Simulation summary

| compound | symmetry | system | method | calculated E_gap [eV] |
|---|---|---|---|---|
| rhombohedral Ga3AlBAs5 | R3m, no. 160 | lattice fixed to that of Ga3AlBP5 | HSE06 | 1.02 |
| trigonal RuCoPbO6 | P312, no. 149 | at 6 GPa | PBEsol | 0.00 |
| NiSn4 | I4/mmm | - | MN15-L | 0.00 |
| triclinic CoRhIn2O8 | P-1, no. 2 | - | PBEsol+SOC | 0.00 |